{"formula": "Zr2CoIrBi2", "sg": "I-42d", "xc": "r²SCAN+rVV10, averaged at 300 K", "average effective mass of holes [m₀]": 0.60}
{"formula": "Sr2Zn2I", "sg": "P63/mmc", "xc": "PBEsol", "smallest principal value of the phonon-limited resistivity tensor at 300 K [μΩ cm]": 21.42, "resistivity anisotropy ρ_max/ρ_min": 133.56, "electron-phonon resistivity at 77 K in the Ziman approximation [μΩ cm]": 6.29, "phonon-limited temperature coefficient of resistivity α (300 K) [% per K]": 0.35, "Drude relaxation time at 300 K [fs]": 13.9, "DFT-PBEsol intraband plasma frequency [eV]": 3.32}
{"formula": "Tl4PbO3", "sg": "R-3m", "xc": "HSE06", "calculated min. direct gap [eV]": 0.83}
{"formula": "Rb2H(OH)", "sg": "Cm", "case": "gap: HSE06, wavelength: 589, thickness: 500", "xc": "r²SCAN+rVV10 with independent particles and HSE06's gap, at 589 nm", "refractive index at 589 nm (for photon energies below the direct gap)": 1.65, "refractive-index anisotropy Δn at 589 nm (when below the direct energy gap)": 0.038}
{"formula": "Cs2Se3", "sg": "Cmc21", "xc": "r²SCAN+rVV10", "total magnetic moment per atom [μB per atom]": 0.00}
{"formula": "Zr2VRe3", "sg": "R-3m", "xc": "LDA", "formation energy [eV atom⁻¹]": -0.36}
{"formula": "LaAcTe", "sg": "I4/mmm", "xc": "r²SCAN+rVV10", "total magnetic moment per atom [μB per atom]": 0.00}
{"formula": "Lu4S5", "sg": "I4/m", "case": "wavelength: 633, thickness: 200", "xc": "PBEsol", "plasma energy (minimum over polarisation directions) [eV]": 4.03, "E_p,mid/E_p,max of the three principal plasma energies": 0.77, "spectral width of the transparent region above the lowest plasmon frequency [eV]": 0.63, "reflectance R at λ = 633 nm [%]": 11, "plasmonic quality factor −ε_1/ε_2 at 633 nm": 0.00, "CIE L*": 38}